Computed values

When the (11-20) surface plane of La5As4Bi [R-3m] (6.5 Å film) is calculated with HSE06 (remark: doubtful: it includes the strain energy of another functional's geometry), the surface energy is 1.20 J/m^2.

When a (101) film of BaRu2As2 (about 8 Å thick (on the ordered crystal's own axes), with P for the outermost As) is calculated with GGA-PBEsol, the near-Fermi-level density of states (DOS, window half-width ≈ 0.2 eV) is 0.826 states/eV per atom.

We ran GGA-PBEsol on Cu3Pt [Fmmm] and found that its near-Fermi-level density of states (DOS, window half-width ≈ 0.4 eV) is 0.412 states/eV per atom, its G_Hill is 59.96 GPa, its E_VRH is 163.4 GPa, its ν_VRH is 0.362, its longitudinal wave speed cL in a polycrystal is 4.631 km s⁻¹ and its shear sound speed (polycrystalline) is 2.151 km s⁻¹.

When the point defect W(Ta) in L12 Ir3Ta [Pm-3m] (1 in 8) is calculated with GGA-PBEsol, the near-Fermi-level density of states (DOS, window half-width ≈ 0.4 eV) is 0.379 states/eV per atom.